Simulation summary

According to Boltzmann equation in PET-MAD, on a structure that the potential relaxed and DFT didn't, Ag2GeTe3 (space group Cmc21) (temperature: 300) has an average κL at room temperature (MLIP, BTE) of 0.70 W m-1 K-1, a highest principal lattice thermal conductivity at room temperature from the Peierls–Boltzmann equation with a machine-learned force field of 0.77 W m-1 K-1, a κL along the lowest-κ direction at room temperature (MLIP, BTE) of 0.62 W m-1 K-1, a ratio of κL along the most conductive direction to that along the least conductive at room temperature (Boltzmann transport, ML interatomic potential) of 1.23, an orientation-averaged phonon thermal conductivity at room temperature excluding phonon-isotope scattering (BTE with MLIP force constants) of 0.70 W m-1 K-1 and a mean frequency-normalised phonon linewidth at room temperature from MLIP-based Boltzmann transport of 5.49 %.
At the Boltzmann equation in PET-MAD, on a structure that the potential relaxed and DFT didn't level, Li2CuVS4 (space group P-42m) (temperature: 300) shows an average κL at room temperature (MLIP, BTE) of 5.46 W m-1 K-1, a highest principal lattice thermal conductivity at room temperature from the Peierls–Boltzmann equation with a machine-learned force field of 9.98 W m-1 K-1, a κL along the lowest-κ direction at room temperature (MLIP, BTE) of 3.20 W m-1 K-1, a ratio of κL along the most conductive direction to that along the least conductive at room temperature (Boltzmann transport, ML interatomic potential) of 3.12, an orientation-averaged phonon thermal conductivity at room temperature excluding phonon-isotope scattering (BTE with MLIP force constants) of 5.50 W m-1 K-1 and a mean frequency-normalised phonon linewidth at room temperature from MLIP-based Boltzmann transport of 2.53 %.
According to Boltzmann equation in PET-MAD, on a structure that the potential relaxed and DFT didn't, CuHg2GaTe4 (space group #121) (temperature: 300) has an average κL at room temperature (MLIP, BTE) of 1.43 W m-1 K-1, a highest principal lattice thermal conductivity at room temperature from the Peierls–Boltzmann equation with a machine-learned force field of 1.62 W m-1 K-1, a κL along the lowest-κ direction at room temperature (MLIP, BTE) of 1.05 W m-1 K-1, a ratio of κL along the most conductive direction to that along the least conductive at room temperature (Boltzmann transport, ML interatomic potential) of 1.54, an orientation-averaged phonon thermal conductivity at room temperature excluding phonon-isotope scattering (BTE with MLIP force constants) of 1.44 W m-1 K-1 and a mean frequency-normalised phonon linewidth at room temperature from MLIP-based Boltzmann transport of 4.12 %.
At the Boltzmann equation in PET-OMat, on a structure that the potential relaxed and DFT didn't level, FeSbO4 (iron(III) antimonate) (space group #109) (temperature: 300) shows an average κL at room temperature (MLIP, BTE) of 20.11 W m-1 K-1, a highest principal lattice thermal conductivity at room temperature from the Peierls–Boltzmann equation with a machine-learned force field of 25.03 W m-1 K-1, a κL along the lowest-κ direction at room temperature (MLIP, BTE) of 17.65 W m-1 K-1, a ratio of κL along the most conductive direction to that along the least conductive at room temperature (Boltzmann transport, ML interatomic potential) of 1.42, an orientation-averaged phonon thermal conductivity at room temperature excluding phonon-isotope scattering (BTE with MLIP force constants) of 20.22 W m-1 K-1 and a mean frequency-normalised phonon linewidth at room temperature from MLIP-based Boltzmann transport of 1.12 %.
At the Boltzmann equation in PET-MAD, on a structure that the potential relaxed and DFT didn't level, Ba2Mg3F10 (space group #12) (temperature: 300) shows an average κL at room temperature (MLIP, BTE) of 1.71 W m-1 K-1, a highest principal lattice thermal conductivity at room temperature from the Peierls–Boltzmann equation with a machine-learned force field of 2.15 W m-1 K-1, a κL along the lowest-κ direction at room temperature (MLIP, BTE) of 1.32 W m-1 K-1, a ratio of κL along the most conductive direction to that along the least conductive at room temperature (Boltzmann transport, ML interatomic potential) of 1.63, an orientation-averaged phonon thermal conductivity at room temperature excluding phonon-isotope scattering (BTE with MLIP force constants) of 1.71 W m-1 K-1 and a mean frequency-normalised phonon linewidth at room temperature from MLIP-based Boltzmann transport of 3.50 %.
Experimentally, NiO (Fm-3m) has a thermal conductivity of 0.4 W/(cm K), or 40 W/(m K) (273 K). According to Boltzmann equation in PET-OMat, on a structure that the potential relaxed and DFT didn't, NiO (nickel monoxide) (space group #225) (temperature: 300, grain: 20) has an average κL at room temperature (MLIP, BTE) of 32.43 W m-1 K-1, a highest principal lattice thermal conductivity at room temperature from the Peierls–Boltzmann equation with a machine-learned force field of 32.43 W m-1 K-1, a κL along the lowest-κ direction at room temperature (MLIP, BTE) of 32.43 W m-1 K-1, a ratio of κL along the most conductive direction to that along the least conductive at room temperature (Boltzmann transport, ML interatomic potential) of 1.00, an orientation-averaged phonon thermal conductivity at room temperature excluding phonon-isotope scattering (BTE with MLIP force constants) of 33.22 W m-1 K-1 and a mean frequency-normalised phonon linewidth at room temperature from MLIP-based Boltzmann transport of 2.20 %.
According to Boltzmann equation in PET-MAD, on a structure that the potential relaxed and DFT didn't, CaLa2Ga4As4O2 (space group #164) (temperature: 300) has an average κL at room temperature (MLIP, BTE) of 6.79 W m-1 K-1, a highest principal lattice thermal conductivity at room temperature from the Peierls–Boltzmann equation with a machine-learned force field of 7.92 W m-1 K-1, a κL along the lowest-κ direction at room temperature (MLIP, BTE) of 4.54 W m-1 K-1, a ratio of κL along the most conductive direction to that along the least conductive at room temperature (Boltzmann transport, ML interatomic potential) of 1.74, an orientation-averaged phonon thermal conductivity at room temperature excluding phonon-isotope scattering (BTE with MLIP force constants) of 6.85 W m-1 K-1 and a mean frequency-normalised phonon linewidth at room temperature from MLIP-based Boltzmann transport of 1.32 %.
Experimentally, CaO (rock salt, Fm-3m) has a thermal conductivity of 29 W/(m K) (293 K). At the Boltzmann equation in PET-MAD, on a structure that the potential relaxed and DFT didn't level, CaO (calcia) (space group #225) (temperature: 300) shows an average κL at room temperature (MLIP, BTE) of 25.96 W m-1 K-1, a highest principal lattice thermal conductivity at room temperature from the Peierls–Boltzmann equation with a machine-learned force field of 25.96 W m-1 K-1, a κL along the lowest-κ direction at room temperature (MLIP, BTE) of 25.96 W m-1 K-1, a ratio of κL along the most conductive direction to that along the least conductive at room temperature (Boltzmann transport, ML interatomic potential) of 1.00, an orientation-averaged phonon thermal conductivity at room temperature excluding phonon-isotope scattering (BTE with MLIP force constants) of 27.02 W m-1 K-1 and a mean frequency-normalised phonon linewidth at room temperature from MLIP-based Boltzmann transport of 1.71 %.
According to Boltzmann equation in PET-MAD, on a structure that the potential relaxed and DFT didn't, AgSrLaTe3 (space group #62) (temperature: 300) has an average κL at room temperature (MLIP, BTE) of 0.91 W m-1 K-1, a highest principal lattice thermal conductivity at room temperature from the Peierls–Boltzmann equation with a machine-learned force field of 1.33 W m-1 K-1, a κL along the lowest-κ direction at room temperature (MLIP, BTE) of 0.64 W m-1 K-1, a ratio of κL along the most conductive direction to that along the least conductive at room temperature (Boltzmann transport, ML interatomic potential) of 2.09, an orientation-averaged phonon thermal conductivity at room temperature excluding phonon-isotope scattering (BTE with MLIP force constants) of 0.91 W m-1 K-1 and a mean frequency-normalised phonon linewidth at room temperature from MLIP-based Boltzmann transport of 2.29 %.
According to Boltzmann equation in PET-MAD, on a structure that the potential relaxed and DFT didn't, BiCuO3 (space group Pnma) (temperature: 300) has an average κL at room temperature (MLIP, BTE) of 3.42 W m-1 K-1, a highest principal lattice thermal conductivity at room temperature from the Peierls–Boltzmann equation with a machine-learned force field of 4.76 W m-1 K-1, a κL along the lowest-κ direction at room temperature (MLIP, BTE) of 2.66 W m-1 K-1, a ratio of κL along the most conductive direction to that along the least conductive at room temperature (Boltzmann transport, ML interatomic potential) of 1.79, an orientation-averaged phonon thermal conductivity at room temperature excluding phonon-isotope scattering (BTE with MLIP force constants) of 3.42 W m-1 K-1 and a mean frequency-normalised phonon linewidth at room temperature from MLIP-based Boltzmann transport of 2.29 %.
At the Boltzmann equation in PET-MAD, on a structure that the potential relaxed and DFT didn't level, NaCuO2 (sodium cuprate(III)) (space group #12) (temperature: 300) shows an average κL at room temperature (MLIP, BTE) of 16.83 W m-1 K-1, a highest principal lattice thermal conductivity at room temperature from the Peierls–Boltzmann equation with a machine-learned force field of 35.06 W m-1 K-1, a κL along the lowest-κ direction at room temperature (MLIP, BTE) of 5.72 W m-1 K-1, a ratio of κL along the most conductive direction to that along the least conductive at room temperature (Boltzmann transport, ML interatomic potential) of 6.13, an orientation-averaged phonon thermal conductivity at room temperature excluding phonon-isotope scattering (BTE with MLIP force constants) of 16.96 W m-1 K-1 and a mean frequency-normalised phonon linewidth at room temperature from MLIP-based Boltzmann transport of 2.06 %.
At the Boltzmann equation in PET-MAD, on a structure that the potential relaxed and DFT didn't level, BeAl2SiN4 (space group Pmn21) (temperature: 300) shows an average κL at room temperature (MLIP, BTE) of 82.30 W m-1 K-1, a highest principal lattice thermal conductivity at room temperature from the Peierls–Boltzmann equation with a machine-learned force field of 90.62 W m-1 K-1, a κL along the lowest-κ direction at room temperature (MLIP, BTE) of 67.36 W m-1 K-1, a ratio of κL along the most conductive direction to that along the least conductive at room temperature (Boltzmann transport, ML interatomic potential) of 1.35, an orientation-averaged phonon thermal conductivity at room temperature excluding phonon-isotope scattering (BTE with MLIP force constants) of 82.89 W m-1 K-1 and a mean frequency-normalised phonon linewidth at room temperature from MLIP-based Boltzmann transport of 0.29 %.
According to Boltzmann equation in PET-MAD, on a structure that the potential relaxed and DFT didn't, Al2TeO6 (space group #162) (temperature: 300) has an average κL at room temperature (MLIP, BTE) of 39.22 W m-1 K-1, a highest principal lattice thermal conductivity at room temperature from the Peierls–Boltzmann equation with a machine-learned force field of 45.21 W m-1 K-1, a κL along the lowest-κ direction at room temperature (MLIP, BTE) of 36.22 W m-1 K-1, a ratio of κL along the most conductive direction to that along the least conductive at room temperature (Boltzmann transport, ML interatomic potential) of 1.25, an orientation-averaged phonon thermal conductivity at room temperature excluding phonon-isotope scattering (BTE with MLIP force constants) of 40.56 W m-1 K-1 and a mean frequency-normalised phonon linewidth at room temperature from MLIP-based Boltzmann transport of 0.52 %.
According to Boltzmann equation in PET-MAD, on a structure that the potential relaxed and DFT didn't, CdGeN2 (cadmium germanium nitride) (space group #33) (temperature: 300) has an average κL at room temperature (MLIP, BTE) of 25.13 W m-1 K-1, a highest principal lattice thermal conductivity at room temperature from the Peierls–Boltzmann equation with a machine-learned force field of 26.66 W m-1 K-1, a κL along the lowest-κ direction at room temperature (MLIP, BTE) of 23.84 W m-1 K-1, a ratio of κL along the most conductive direction to that along the least conductive at room temperature (Boltzmann transport, ML interatomic potential) of 1.12, an orientation-averaged phonon thermal conductivity at room temperature excluding phonon-isotope scattering (BTE with MLIP force constants) of 26.06 W m-1 K-1 and a mean frequency-normalised phonon linewidth at room temperature from MLIP-based Boltzmann transport of 0.77 %.
According to Boltzmann equation in PET-MAD, on a structure that the potential relaxed and DFT didn't, BeGeN2 (space group #26) (temperature: 300, grain: 20) has an average κL at room temperature (MLIP, BTE) of 86.18 W m-1 K-1, a highest principal lattice thermal conductivity at room temperature from the Peierls–Boltzmann equation with a machine-learned force field of 130.79 W m-1 K-1, a κL along the lowest-κ direction at room temperature (MLIP, BTE) of 62.92 W m-1 K-1, a ratio of κL along the most conductive direction to that along the least conductive at room temperature (Boltzmann transport, ML interatomic potential) of 2.08, an orientation-averaged phonon thermal conductivity at room temperature excluding phonon-isotope scattering (BTE with MLIP force constants) of 108.15 W m-1 K-1 and a mean frequency-normalised phonon linewidth at room temperature from MLIP-based Boltzmann transport of 0.25 %.
At the Boltzmann equation in PET-MAD, on a structure that the potential relaxed and DFT didn't level, InRhO3 (space group #161) (temperature: 300) shows an average κL at room temperature (MLIP, BTE) of 24.49 W m-1 K-1, a highest principal lattice thermal conductivity at room temperature from the Peierls–Boltzmann equation with a machine-learned force field of 24.98 W m-1 K-1, a κL along the lowest-κ direction at room temperature (MLIP, BTE) of 23.51 W m-1 K-1, a ratio of κL along the most conductive direction to that along the least conductive at room temperature (Boltzmann transport, ML interatomic potential) of 1.06, an orientation-averaged phonon thermal conductivity at room temperature excluding phonon-isotope scattering (BTE with MLIP force constants) of 24.52 W m-1 K-1 and a mean frequency-normalised phonon linewidth at room temperature from MLIP-based Boltzmann transport of 0.86 %.
At the Boltzmann equation in PET-MAD, on a structure that the potential relaxed and DFT didn't level, ordered K1.5Na0.5CaSiS4 (space group #3) (temperature: 300) shows an average κL at room temperature (MLIP, BTE) of 0.90 W m-1 K-1, a highest principal lattice thermal conductivity at room temperature from the Peierls–Boltzmann equation with a machine-learned force field of 1.22 W m-1 K-1, a κL along the lowest-κ direction at room temperature (MLIP, BTE) of 0.50 W m-1 K-1, a ratio of κL along the most conductive direction to that along the least conductive at room temperature (Boltzmann transport, ML interatomic potential) of 2.42, an orientation-averaged phonon thermal conductivity at room temperature excluding phonon-isotope scattering (BTE with MLIP force constants) of 0.92 W m-1 K-1 and a mean frequency-normalised phonon linewidth at room temperature from MLIP-based Boltzmann transport of 4.13 %.
At the Boltzmann equation in PET-MAD, on a structure that the potential relaxed and DFT didn't level, ZnSi2B12 (space group #62) (temperature: 300, grain: 20) shows an average κL at room temperature (MLIP, BTE) of 4.14 W m-1 K-1, a highest principal lattice thermal conductivity at room temperature from the Peierls–Boltzmann equation with a machine-learned force field of 5.50 W m-1 K-1, a κL along the lowest-κ direction at room temperature (MLIP, BTE) of 2.94 W m-1 K-1, a ratio of κL along the most conductive direction to that along the least conductive at room temperature (Boltzmann transport, ML interatomic potential) of 1.87, an orientation-averaged phonon thermal conductivity at room temperature excluding phonon-isotope scattering (BTE with MLIP force constants) of 4.47 W m-1 K-1 and a mean frequency-normalised phonon linewidth at room temperature from MLIP-based Boltzmann transport of 2.01 %.
According to Boltzmann equation in PET-MAD, on a structure that the potential relaxed and DFT didn't, Ba2WO5 (space group #62) (temperature: 300) has an average κL at room temperature (MLIP, BTE) of 1.71 W m-1 K-1, a highest principal lattice thermal conductivity at room temperature from the Peierls–Boltzmann equation with a machine-learned force field of 2.42 W m-1 K-1, a κL along the lowest-κ direction at room temperature (MLIP, BTE) of 1.31 W m-1 K-1, a ratio of κL along the most conductive direction to that along the least conductive at room temperature (Boltzmann transport, ML interatomic potential) of 1.84, an orientation-averaged phonon thermal conductivity at room temperature excluding phonon-isotope scattering (BTE with MLIP force constants) of 1.71 W m-1 K-1 and a mean frequency-normalised phonon linewidth at room temperature from MLIP-based Boltzmann transport of 3.57 %.
According to Boltzmann equation in PET-OMat, on a structure that the potential relaxed and DFT didn't, Ag2NiTeO5 (space group #2) (temperature: 300) has an average κL at room temperature (MLIP, BTE) of 0.83 W m-1 K-1, a highest principal lattice thermal conductivity at room temperature from the Peierls–Boltzmann equation with a machine-learned force field of 1.26 W m-1 K-1, a κL along the lowest-κ direction at room temperature (MLIP, BTE) of 0.53 W m-1 K-1, a ratio of κL along the most conductive direction to that along the least conductive at room temperature (Boltzmann transport, ML interatomic potential) of 2.38, an orientation-averaged phonon thermal conductivity at room temperature excluding phonon-isotope scattering (BTE with MLIP force constants) of 0.83 W m-1 K-1 and a mean frequency-normalised phonon linewidth at room temperature from MLIP-based Boltzmann transport of 5.42 %.
At the Boltzmann equation in PET-MAD, on a structure that the potential relaxed and DFT didn't level, ZnPtTeO6 (space group #102) (temperature: 300) shows an average κL at room temperature (MLIP, BTE) of 11.66 W m-1 K-1, a highest principal lattice thermal conductivity at room temperature from the Peierls–Boltzmann equation with a machine-learned force field of 13.26 W m-1 K-1, a κL along the lowest-κ direction at room temperature (MLIP, BTE) of 10.86 W m-1 K-1, a ratio of κL along the most conductive direction to that along the least conductive at room temperature (Boltzmann transport, ML interatomic potential) of 1.22, an orientation-averaged phonon thermal conductivity at room temperature excluding phonon-isotope scattering (BTE with MLIP force constants) of 11.81 W m-1 K-1 and a mean frequency-normalised phonon linewidth at room temperature from MLIP-based Boltzmann transport of 1.16 %.
According to Boltzmann equation in PET-MAD, on a structure that the potential relaxed and DFT didn't, Al6WO12 (space group R-3) (temperature: 300) has an average κL at room temperature (MLIP, BTE) of 5.74 W m-1 K-1, a highest principal lattice thermal conductivity at room temperature from the Peierls–Boltzmann equation with a machine-learned force field of 6.64 W m-1 K-1, a κL along the lowest-κ direction at room temperature (MLIP, BTE) of 5.29 W m-1 K-1, a ratio of κL along the most conductive direction to that along the least conductive at room temperature (Boltzmann transport, ML interatomic potential) of 1.25, an orientation-averaged phonon thermal conductivity at room temperature excluding phonon-isotope scattering (BTE with MLIP force constants) of 5.75 W m-1 K-1 and a mean frequency-normalised phonon linewidth at room temperature from MLIP-based Boltzmann transport of 2.44 %.
At the Boltzmann equation in PET-MAD, on a structure that the potential relaxed and DFT didn't level, SrLaAlGeO6 (space group F-43m) (temperature: 300) shows an average κL at room temperature (MLIP, BTE) of 7.44 W m-1 K-1, a highest principal lattice thermal conductivity at room temperature from the Peierls–Boltzmann equation with a machine-learned force field of 7.44 W m-1 K-1, a κL along the lowest-κ direction at room temperature (MLIP, BTE) of 7.44 W m-1 K-1, a ratio of κL along the most conductive direction to that along the least conductive at room temperature (Boltzmann transport, ML interatomic potential) of 1.00, an orientation-averaged phonon thermal conductivity at room temperature excluding phonon-isotope scattering (BTE with MLIP force constants) of 7.47 W m-1 K-1 and a mean frequency-normalised phonon linewidth at room temperature from MLIP-based Boltzmann transport of 2.43 %.
At the Boltzmann equation in PET-MAD, on a structure that the potential relaxed and DFT didn't level, Ba7Ru2O12 (space group #18) (temperature: 300) shows an average κL at room temperature (MLIP, BTE) of 0.68 W m-1 K-1, a highest principal lattice thermal conductivity at room temperature from the Peierls–Boltzmann equation with a machine-learned force field of 0.76 W m-1 K-1, a κL along the lowest-κ direction at room temperature (MLIP, BTE) of 0.58 W m-1 K-1, a ratio of κL along the most conductive direction to that along the least conductive at room temperature (Boltzmann transport, ML interatomic potential) of 1.30, an orientation-averaged phonon thermal conductivity at room temperature excluding phonon-isotope scattering (BTE with MLIP force constants) of 0.68 W m-1 K-1 and a mean frequency-normalised phonon linewidth at room temperature from MLIP-based Boltzmann transport of 4.48 %.
At the Boltzmann equation in PET-MAD, on a structure that the potential relaxed and DFT didn't level, PdSn3O8 (space group #65) (temperature: 300) shows an average κL at room temperature (MLIP, BTE) of 30.98 W m-1 K-1, a highest principal lattice thermal conductivity at room temperature from the Peierls–Boltzmann equation with a machine-learned force field of 42.55 W m-1 K-1, a κL along the lowest-κ direction at room temperature (MLIP, BTE) of 24.45 W m-1 K-1, a ratio of κL along the most conductive direction to that along the least conductive at room temperature (Boltzmann transport, ML interatomic potential) of 1.74, an orientation-averaged phonon thermal conductivity at room temperature excluding phonon-isotope scattering (BTE with MLIP force constants) of 32.76 W m-1 K-1 and a mean frequency-normalised phonon linewidth at room temperature from MLIP-based Boltzmann transport of 0.64 %.
At the Boltzmann equation in PET-MAD, on a structure that the potential relaxed and DFT didn't level, Sr3Pb3Cu3Sn3SbS16 (space group #161) (temperature: 300) shows an average κL at room temperature (MLIP, BTE) of 0.41 W m-1 K-1, a highest principal lattice thermal conductivity at room temperature from the Peierls–Boltzmann equation with a machine-learned force field of 0.42 W m-1 K-1, a κL along the lowest-κ direction at room temperature (MLIP, BTE) of 0.40 W m-1 K-1, a ratio of κL along the most conductive direction to that along the least conductive at room temperature (Boltzmann transport, ML interatomic potential) of 1.07, an orientation-averaged phonon thermal conductivity at room temperature excluding phonon-isotope scattering (BTE with MLIP force constants) of 0.41 W m-1 K-1 and a mean frequency-normalised phonon linewidth at room temperature from MLIP-based Boltzmann transport of 6.83 %.
According to Boltzmann equation in PET-MAD, on a structure that the potential relaxed and DFT didn't, ZnGa3GeP5 (space group #160) (temperature: 300) has an average κL at room temperature (MLIP, BTE) of 30.68 W m-1 K-1, a highest principal lattice thermal conductivity at room temperature from the Peierls–Boltzmann equation with a machine-learned force field of 33.87 W m-1 K-1, a κL along the lowest-κ direction at room temperature (MLIP, BTE) of 24.29 W m-1 K-1, a ratio of κL along the most conductive direction to that along the least conductive at room temperature (Boltzmann transport, ML interatomic potential) of 1.39, an orientation-averaged phonon thermal conductivity at room temperature excluding phonon-isotope scattering (BTE with MLIP force constants) of 32.44 W m-1 K-1 and a mean frequency-normalised phonon linewidth at room temperature from MLIP-based Boltzmann transport of 0.73 %.
According to Boltzmann equation in PET-MAD, on a structure that the potential relaxed and DFT didn't, CaCo2O4 (space group #59) (temperature: 300) has an average κL at room temperature (MLIP, BTE) of 25.14 W m-1 K-1, a highest principal lattice thermal conductivity at room temperature from the Peierls–Boltzmann equation with a machine-learned force field of 34.02 W m-1 K-1, a κL along the lowest-κ direction at room temperature (MLIP, BTE) of 12.72 W m-1 K-1, a ratio of κL along the most conductive direction to that along the least conductive at room temperature (Boltzmann transport, ML interatomic potential) of 2.67, an orientation-averaged phonon thermal conductivity at room temperature excluding phonon-isotope scattering (BTE with MLIP force constants) of 25.46 W m-1 K-1 and a mean frequency-normalised phonon linewidth at room temperature from MLIP-based Boltzmann transport of 0.56 %.
At the Boltzmann equation in PET-MAD, on a structure that the potential relaxed and DFT didn't level, BaIn2Te4 (space group #97) (temperature: 300) shows an average κL at room temperature (MLIP, BTE) of 1.17 W m-1 K-1, a highest principal lattice thermal conductivity at room temperature from the Peierls–Boltzmann equation with a machine-learned force field of 1.98 W m-1 K-1, a κL along the lowest-κ direction at room temperature (MLIP, BTE) of 0.77 W m-1 K-1, a ratio of κL along the most conductive direction to that along the least conductive at room temperature (Boltzmann transport, ML interatomic potential) of 2.57, an orientation-averaged phonon thermal conductivity at room temperature excluding phonon-isotope scattering (BTE with MLIP force constants) of 1.18 W m-1 K-1 and a mean frequency-normalised phonon linewidth at room temperature from MLIP-based Boltzmann transport of 2.26 %.
At the Boltzmann equation in PET-OMat, on a structure that the potential relaxed and DFT didn't level, Cu3WO6 (space group #205) (temperature: 300) (remark: without scattering by spins) shows an average κL at room temperature (MLIP, BTE) of 1.79 W m-1 K-1, a highest principal lattice thermal conductivity at room temperature from the Peierls–Boltzmann equation with a machine-learned force field of 1.79 W m-1 K-1, a κL along the lowest-κ direction at room temperature (MLIP, BTE) of 1.79 W m-1 K-1, a ratio of κL along the most conductive direction to that along the least conductive at room temperature (Boltzmann transport, ML interatomic potential) of 1.00, an orientation-averaged phonon thermal conductivity at room temperature excluding phonon-isotope scattering (BTE with MLIP force constants) of 1.79 W m-1 K-1 and a lattice thermal conductivity along the a axis at room temperature from the Boltzmann transport equation with a machine learning interatomic potential of 1.79 W m-1 K-1.
At the Boltzmann equation in PET-OMat, on a structure that the potential relaxed and DFT didn't level, RbNaScMoO4 (space group #160) (temperature: 300) shows an average κL at room temperature (MLIP, BTE) of 6.39 W m-1 K-1, a highest principal lattice thermal conductivity at room temperature from the Peierls–Boltzmann equation with a machine-learned force field of 8.32 W m-1 K-1, a κL along the lowest-κ direction at room temperature (MLIP, BTE) of 2.55 W m-1 K-1, a ratio of κL along the most conductive direction to that along the least conductive at room temperature (Boltzmann transport, ML interatomic potential) of 3.26, an orientation-averaged phonon thermal conductivity at room temperature excluding phonon-isotope scattering (BTE with MLIP force constants) of 6.51 W m-1 K-1 and a mean frequency-normalised phonon linewidth at room temperature from MLIP-based Boltzmann transport of 2.49 %.
At the Boltzmann equation in PET-MAD, on a structure that the potential relaxed and DFT didn't level, BeAl2GeN4 (space group #121) (temperature: 300) shows an average κL at room temperature (MLIP, BTE) of 89.43 W m-1 K-1, a highest principal lattice thermal conductivity at room temperature from the Peierls–Boltzmann equation with a machine-learned force field of 91.84 W m-1 K-1, a κL along the lowest-κ direction at room temperature (MLIP, BTE) of 84.59 W m-1 K-1, a ratio of κL along the most conductive direction to that along the least conductive at room temperature (Boltzmann transport, ML interatomic potential) of 1.09, an orientation-averaged phonon thermal conductivity at room temperature excluding phonon-isotope scattering (BTE with MLIP force constants) of 98.87 W m-1 K-1 and a mean frequency-normalised phonon linewidth at room temperature from MLIP-based Boltzmann transport of 0.24 %.